C2 adsorbed on Mo(321) with an O precoverage of 18.9 nm⁻², supercell area of 1.11 nm²; r2SCAN+rVV10//rev-vdW-DF2 (remark: the same calculation in rev-vdW-DF2 missed its lab check on clean surfaces; the surface itself rearranges; the layer rearranges into a higher form than its reference, and a lower one may exist; an adsorbed state may be short-lived; the layer has a lower arrangement that the search missed; may include a further rebuilding of the surface); reaction energy of formation from gaseous CH4 and gaseous H2: 5.67 eV; ΔE_ads relative to the clean surface (positive = weaker adsorption): 3.82 eV
O vacancy near the interface in Hf0.5Zr0.5O2/SiO2/Si(001), 0.1 Å into the amorphous SiO2 from interface 2, the first interface of SiO2 with Hf0.5Zr0.5O2, at a site bonded to 1 Hf + 1 Si + 1 Zr, Fermi level at the VBM of Si, against O2 molecules; DFT-r2SCAN (remark: one site in one model; not converged with the cell's size; not checked against measurements); ΔE_f, charge state +2: 4.95 eV
La_Si near the interface of SiO2 with the polar (0001) and (000-1) faces of 4H-SiC, 0.9 Å into the 4H-SiC from interface 2, the C face, (000-1), of 4H-SiC against SiO2, at a site bonded to 4 C, Fermi level at the VBM of 4H-SiC, against double hcp La and Si; DFT-r2SCAN (remark: one site in one model; includes a wider rearrangement of the stack; not converged with the cell's size; not checked against measurements); ΔE_f, charge state -2: 8.96 eV
cyclo[CCHCHCHCHCH] adsorbed on Si-terminated Mo3Si(110) precovered with 17.7 Si per nm², 1.35 nm² cell; RPBE//rev-vdW-DF2 (remark: the same calculation in rev-vdW-DF2 missed its lab check on clean surfaces; the surface itself rearranges; the search may have missed a lower arrangement of the layer); reaction energy of formation from gaseous CH4 and gaseous H2: 7.23 eV; ΔE_ads relative to the clean surface (positive = weaker adsorption): -0.71 eV
Al(CH3CH(CH2)CH3)(hfac) adsorbed on Al/Cu-terminated η2-CuAl(001) (axes b < c < a), hfac: hexafluoroacetylacetonate; r2SCAN+rVV10//rev-vdW-DF2 (remark: the same calculation in rev-vdW-DF2 missed its lab check); formation energy relative to Al(s), CH4(g), H2O(g), HF(g) and H2(g): 8.33 eV
HCOO* on PF3-precovered Ir(111), 2.9 PF3 nm⁻², supercell area of 1.03 nm²; optB88-vdW//rev-vdW-DF2 (remark: the same calculation in rev-vdW-DF2 missed its lab check on clean surfaces); formation energy E_f with respect to gaseous H2O, CH4 and H2: 0.97 eV; ΔE_ads relative to the clean surface (positive = weaker adsorption): -0.02 eV
CH2CHCH2-precovered (5.2 nm⁻²), Si-terminated NiSi2(111) with adsorbed SiH3SiHSiH3, supercell area of 1.15 nm²; RPBE//rev-vdW-DF2 (remark: the same calculation in rev-vdW-DF2 missed its lab check on clean surfaces; the surface itself rearranges; the layer has a lower arrangement that the search missed; the search may have missed a lower arrangement of the layer); reaction energy of formation from gaseous SiH4 and gaseous H2: 2.39 eV; ΔE_ads relative to the clean surface (positive = weaker adsorption): 2.41 eV
SiH3 adsorbed on silicon-terminated IrSi(011) (lattice axes b < a < c) with a precoverage of 8.9 Cl per nm², supercell area of 1.57 nm²; RPBE//rev-vdW-DF2 (remark: the same calculation in rev-vdW-DF2 missed its lab check on clean surfaces); reaction energy of formation from gaseous SiH4 and gaseous H2: -0.20 eV
CHOH adsorbate on the Rh(111) slab with a pre-existing adlayer of 1.9 Cp rings/nm², supercell area of 1.57 nm²; optB88-vdW//rev-vdW-DF2 (remark: the same calculation in rev-vdW-DF2 missed its lab check on clean surfaces); formation energy E_f with respect to gaseous CH4, H2O and H2: 1.22 eV
a Si vacancy near the interface of SiO2 on Si0.75Ge0.25(110) strained to Si, 2.6 Å into the Si0.75Ge0.25 from interface 2, at a site bonded to 2 Ge + 2 Si, Fermi level at the VBM of Si0.75Ge0.25, against Si; DFT-HSE06 (remark: one site in one model; not checked against measurements); ΔE_f, charge state -1: 4.01 eV; ΔE_f, charge state -2: 4.87 eV
interstitial O defect in the near-interface region of a HfO2/SiO2/Si0.75Ge0.25(001) stack with the Si0.75Ge0.25 strained to match Si, 0.0 Å into the Si0.75Ge0.25 from interface 1, the upper (001) face of Si0.75Ge0.25 against SiO2, bonded to 2 Si at charge 0, bonded to 2 Si at charge -2, Fermi level at the VBM of Si0.75Ge0.25, against O2 molecules; DFT-r2SCAN (remark: one site in one model; its rebonding leaves an atom further out short of a bond; not checked against measurements); ΔE_f, charge state -2: -0.63 eV
Ni(CH2CCH2) at Ni-terminated Ni2Si(100) (δ phase, b < a < c axis convention) precovered by 8.6 SiCl per nm², supercell area of 1.05 nm²; RPBE//rev-vdW-DF2 (remark: the same calculation in rev-vdW-DF2 missed its lab check on clean surfaces; the layer has a lower arrangement that the search missed); energy of formation from Ni(s), CH4(g) and H2(g): 5.90 eV
CH3COH/Pt(111); r2SCAN+rVV10//rev-vdW-DF2 (remark: the same calculation in rev-vdW-DF2 missed its lab check); formation energy E_f with respect to gaseous CH4, H2O and H2: 1.24 eV
SiI adsorbed on Si-terminated TaSi2(10-12) precovered with 15.7 Si per nm², 1.53 nm² cell; optB88-vdW//rev-vdW-DF2 (remark: the same calculation in rev-vdW-DF2 missed its lab check on clean surfaces; the surface itself rearranges; the layer rearranges into a lower form than its reference; the layer is metastable); formation energy E_f with respect to gaseous SiH4, HI and H2: -1.33 eV; ΔE_ads relative to the clean surface (positive = weaker adsorption): 0.23 eV
an Al vacancy near the interface of pseudomorphic Al0.25Ga0.75N on GaN(0001), 4.2 Å into the Al0.25Ga0.75N from interface 1, the Ga face, (0001), of GaN against Al0.25Ga0.75N, at a site bonded to 4 N, Fermi level at the VBM of GaN, against fcc Al; DFT-r2SCAN (remark: one site in one model; a broken-symmetry spin state; not checked against measurements); ΔE_f, charge state +1: 9.29 eV
SiH2CH3(ads) on CoSi2(111) with Si termination and a precoverage of 16.1 Si/nm², supercell area of 1.12 nm²; rev-vdW-DF2 (remark: this method missed its lab check on clean surfaces); formation energy E_f with respect to gaseous CH4, SiH4 and H2: -0.55 eV; ΔE_ads relative to the clean surface (positive = weaker adsorption): 0.09 eV
O interstitial close to the Si(001)/HfO2 interface, 0.7 Å into the Si from interface 1, the upper (001) face of Si against HfO2, bonded to 2 Hf + 1 Si at charge 0, bonded to 3 Hf at charge -2, Fermi level at the VBM of Si, against O2 molecules; DFT-HSE06 (remark: one site in one model; the defect moves or rebonds away from this site; not checked against measurements); ΔE_f, charge state 0: -4.00 eV
atomic hydrogen adsorbed on the Si-terminated (10-12) surface of NbSi2 with 7.8 preadsorbed fluorine atoms per nm², supercell area of 1.53 nm²; optB88-vdW//rev-vdW-DF2 (remark: the same calculation in rev-vdW-DF2 missed its lab check on clean surfaces; the surface itself rearranges; the layer has a lower arrangement that the search missed); formation energy referenced to gas-phase H2: -0.27 eV; ΔE_ads relative to the clean surface (positive = weaker adsorption): 0.15 eV
Hf(CH3O)(MeCp)2(NH3) adsorbed on Hf/N-terminated HfN(100); RPBE//rev-vdW-DF2 (remark: the same calculation in rev-vdW-DF2 missed its lab check); formation energy relative to Hf(s), CH4(g), H2O(g), NH3(g) and H2(g): 13.76 eV
HCO adsorbed on Al/Co-terminated CoAl(110) precovered with 3.3 Al(CH3) per nm², 0.91 nm² cell; r2SCAN+rVV10//rev-vdW-DF2 (remark: the same calculation in rev-vdW-DF2 missed its lab check on clean surfaces; the slab's lower magnetic state isn't used); formation energy E_f with respect to gaseous CH4, H2O and H2: 0.83 eV; ΔE_ads relative to the clean surface (positive = weaker adsorption): -0.04 eV
substitutional fluorine impurity (F_O) in an amorphous oxide of In and Zn in the atomic ratio 1:5, mean over sites, Fermi level at the conduction band minimum, against ½F2 and ½O2; HSE06 (relaxed in HSE06) (remark: a learned potential made the glass; not checked against measurements); ΔE_f (charge +1): -1.26 eV
SiH3SiH2SiH2 adsorbate on RuSi(110) in the CsCl structure, terminated by both Ru and Si, carrying 14.4 preadsorbed Si per nm², supercell area of 0.97 nm²; rev-vdW-DF2 (remark: this method missed its lab check on clean surfaces; the surface itself rearranges); reaction energy of formation from gaseous SiH4 and gaseous H2: -0.57 eV
atomic Pt adsorbate on Si-terminated PtSi(011), indexed with b < a < c, with a preadsorbed Si density of 15.8 per nm², supercell area of 1.58 nm²; optB88-vdW//rev-vdW-DF2 (remark: the same calculation in rev-vdW-DF2 missed its lab check on clean surfaces; the surface itself rearranges; the search may have missed a lower arrangement of the layer); formation energy relative to the Pt bulk phase: -0.91 eV; ΔE_ads relative to the clean surface (positive = weaker adsorption): -1.40 eV
interstitial O near the interface of amorphous Al2O3 on amorphous In3GaZn2O8, 3.4 Å into the amorphous In3GaZn2O8 from interface 2, bonded to 1 In + 1 O + 1 Zn at charge 0, bonded to 1 In + 2 Zn at charge -2, Fermi level at the VBM of amorphous In3GaZn2O8, against O2 molecules; DFT-r2SCAN (remark: one site in one model; the defect moves or rebonds away from this site; not converged with the cell's size; its depth differs with its charge; not checked against measurements); ΔE_f, charge state -2: 1.54 eV